First-principles data

monoclinic Ba2LaPaAs4 (#10) by r²SCAN+rVV10 → electron effective mass 0.42 m₀
orthorhombic CrO(PO4) (#62) by r²SCAN+U → electron effective mass 12.00 m₀